We ran r²SCAN+U on Sr₃Fe₂O₆ in R-3c and found that its principal component of the electric field gradient at the strontium site is 5.37 ×10²¹ V/m², its strontium electric field gradient (EFG) asymmetry parameter is 0.69, its magnitude of e²qQ/h at the Sr site is 39.6 MHz, its highest ν_NQR(Sr) is 6.33 MHz, its principal component of the electric field gradient at the oxygen site is 2.70 ×10²¹ V/m² and its oxygen electric field gradient (EFG) asymmetry parameter is 0.83.
We ran r²SCAN on MgTi in P4/nmm and found that its principal component of the electric field gradient at the magnesium site is -0.90 ×10²¹ V/m², its magnesium electric field gradient (EFG) asymmetry parameter is 0.00, its magnitude of e²qQ/h at the Mg site is 4.31 MHz, its highest ν_NQR(Mg) is 1.29 MHz, its principal component of the electric field gradient at the titanium site is -0.64 ×10²¹ V/m² and its titanium electric field gradient (EFG) asymmetry parameter is 0.00.
We ran r²SCAN+U+rVV10 on V₃SeI₃Br₄ in P1 and found that its principal component of the electric field gradient at the selenium site is -8.76 ×10²¹ V/m² and its selenium electric field gradient (EFG) asymmetry parameter is 0.85.
When In₄SnS₄ in Pa-3 is calculated with r²SCAN+rVV10, the principal component of the electric field gradient at the tin site is -0.112 ×10²¹ V/m² and the tin electric field gradient (EFG) asymmetry parameter is 0.00.